Computed values

Task: estimate the rev-vdW-DF2 result for the surface reaction CH3OH(ads) → CH3O(ads) + H(ads) on Cp-covered Ru(0001) (1.9 Cp nm⁻²) (1.59 nm² surface supercell).
Answer: dTS(O-H), breaking bond 1.40 angstrom, magnitude of the TS imaginary frequency with the slab atoms held fixed 1086 cm⁻¹, net adsorbate charge at the transition state from Bader analysis -0.39 e and zero-point energy correction to the forward activation energy -0.23 eV

Q: What does rev-vdW-DF2 give for the bond-breaking step HCOOH* → HCOO* + hydrogen adatom on molybdenum (321) with a preadsorbed N(CH3)2 density of 3.6 nm⁻² (1.11 nm² surface supercell)?
A: The dTS(O-H), breaking bond is 1.25 angstrom, the magnitude of the TS imaginary frequency with the slab atoms held fixed is 1301 cm⁻¹, the net adsorbate charge at the transition state from Bader analysis is -1.29 e and the zero-point energy correction to the forward activation energy is -0.20 eV.